{"formula": "triclinic C16H20FeN14S2", "sg": "P-1, no. 2", "xc": "r2SCAN+rVV10", "mean Bader basin volume (Fe) [Å³]": 8.0, "mean Bader basin volume (C) [Å³]": 8.7, "mean Bader basin volume (N) [Å³]": 12.8, "mean Bader basin volume (H) [Å³]": 6.0, "mean Bader basin volume (S) [Å³]": 33.2}
{"formula": "LaCu3In2", "sg": "Cmmm", "xc": "DFT (r2SCAN)", "mean Bader basin volume (La) [Å³]": 23.2, "mean Bader basin volume (Cu) [Å³]": 15.8, "mean Bader basin volume (In) [Å³]": 22.5}
{"formula": "monoclinic AuCsTl", "sg": "P2_1/c, no. 14", "xc": "DFT (r2SCAN)", "mean Bader basin volume (Cs) [Å³]": 40.2, "mean Bader basin volume (Au) [Å³]": 37.1, "mean Bader basin volume (Tl) [Å³]": 35.5}
{"formula": "monoclinic As4Hf2Pd4V", "sg": "Pm, no. 6", "xc": "DFT (r2SCAN)", "mean Bader basin volume (Hf) [Å³]": 13.6, "mean Bader basin volume (V) [Å³]": 11.3, "mean Bader basin volume (Pd) [Å³]": 17.9, "mean Bader basin volume (As) [Å³]": 20.2}
{"formula": "ScMgNiIr", "sg": "F-43m", "xc": "DFT (r2SCAN)", "mean Bader basin volume (Sc) [Å³]": 9.8, "mean Bader basin volume (Mg) [Å³]": 5.2, "mean Bader basin volume (Ni) [Å³]": 17.7, "mean Bader basin volume (Ir) [Å³]": 28.3}
{"formula": "monoclinic Br8Fe2KPb", "sg": "C2/m, no. 12", "xc": "r2SCAN+U+rVV10", "mean Bader basin volume (K) [Å³]": 23.2, "mean Bader basin volume (Pb) [Å³]": 25.2, "mean Bader basin volume (Fe) [Å³]": 13.5, "mean Bader basin volume (Br) [Å³]": 39.8}
{"formula": "ScCo3P2", "sg": "C2/m", "xc": "DFT (r2SCAN)", "mean Bader basin volume (Sc) [Å³]": 10.0, "mean Bader basin volume (Co) [Å³]": 10.9, "mean Bader basin volume (P) [Å³]": 14.7}
{"formula": "orthorhombic NaO2", "sg": "Pbca, no. 61", "xc": "DFT (r2SCAN)", "mean Bader basin volume (Na) [Å³]": 8.1, "mean Bader basin volume (O) [Å³]": 15.0}
{"formula": "hexagonal Ag2In3La3Rh", "sg": "P-62m, no. 189", "xc": "DFT (r2SCAN)", "mean Bader basin volume (La) [Å³]": 24.2, "mean Bader basin volume (Rh) [Å³]": 23.5, "mean Bader basin volume (Ag) [Å³]": 27.3, "mean Bader basin volume (In) [Å³]": 25.2}
{"formula": "tetragonal Co2FeSi", "sg": "P4/mmm, no. 123", "xc": "DFT (r2SCAN)", "mean Bader basin volume (Co) [Å³]": 11.2, "mean Bader basin volume (Fe) [Å³]": 9.9, "mean Bader basin volume (Si) [Å³]": 11.7}
{"formula": "monoclinic AsBrO2V", "sg": "P2_1/m, no. 11", "xc": "r2SCAN+U", "mean Bader basin volume (V) [Å³]": 11.6, "mean Bader basin volume (As) [Å³]": 14.8, "mean Bader basin volume (O) [Å³]": 12.8, "mean Bader basin volume (Br) [Å³]": 30.1}
{"formula": "monoclinic AgN2O6", "sg": "P2_1/c, no. 14", "xc": "r2SCAN+rVV10", "mean Bader basin volume (Ag) [Å³]": 16.4, "mean Bader basin volume (N) [Å³]": 5.6, "mean Bader basin volume (O) [Å³]": 13.3}
{"formula": "Al2S3", "sg": "I41/amd", "xc": "DFT (r2SCAN)", "mean Bader basin volume (Al) [Å³]": 4.8, "mean Bader basin volume (S) [Å³]": 27.8}
{"formula": "trigonal MnO6SnTe", "sg": "P-31c, no. 163", "xc": "r2SCAN+U", "mean Bader basin volume (Mn) [Å³]": 10.7, "mean Bader basin volume (Sn) [Å³]": 10.0, "mean Bader basin volume (Te) [Å³]": 8.5, "mean Bader basin volume (O) [Å³]": 13.5}
{"formula": "hexagonal Co3PW2", "sg": "P6_3/mmc, no. 194", "xc": "DFT (r2SCAN)", "mean Bader basin volume (W) [Å³]": 13.7, "mean Bader basin volume (Co) [Å³]": 9.9, "mean Bader basin volume (P) [Å³]": 12.4}
{"formula": "tetragonal MoRuTi6", "sg": "I4/mmm, no. 139", "xc": "DFT (r2SCAN)", "mean Bader basin volume (Ti) [Å³]": 14.3, "mean Bader basin volume (Mo) [Å³]": 21.6, "mean Bader basin volume (Ru) [Å³]": 23.2}